First-principles data

Calculations on a W-for-Ti substitution in TiMnCu4Ga2 (P4/mmm, tetragonal) (1/4 substitution) with PET-OMat-S (machine-learned potential) yield an energy of substitution of 2.4 eV.
With rMS-RPBEl, we obtain for an I-for-Se substitution in Sc4BiTe2Se (P2/m, monoclinic) (1/4 substitution) (remark: doubtful: it includes the strain energy of another functional's geometry) an energy of substitution of 2.2 eV.
Calculations on a Ga-for-Se substitution (site 1 of 2) in SeS2 (P1, triclinic) (1/12 substitution) with r²SCAN+D3(BJ) (remark: doubtful: it includes the strain energy of another functional's geometry) yield an energy of substitution of 0.2 eV.
Calculations on Ga substituting for In (7-fold site) in Sr3Au2In7 (C2/m) (1 in 21) with DFT (r2SCAN) yield an energy of substitution of 0.1 eV.